According to DFT (r2SCAN), Al at the Rh(111)/α-quartz SiO2(0001) coincidence interface with O-terminated SiO2 (areal solute density 1/0.81 nm⁻², commensurate 13:4 surface cells, θ = 13.9°, ε(SiO2) = -1.5%, -1.5%) (remark: not checked against measurements; an idealized interface, with no sites tried inside the SiO2; may depend strongly on the coverage) has an E_seg at the most favorable segregation site, relative to a substitutional site in bulk Rh (negative if bound) of -2.52 eV. At the DFT (r2SCAN) level, zinc at the Σ7 (321)[-111] symmetric tilt grain boundary in fcc rhodium (substitutional at the most compressed Rh site, one solute per 0.81 nm²) (remark: this method missed its lab check) shows a ΔE_seg (bulk Rh substitutional reference, negative = exothermic segregation) of 0.01 eV.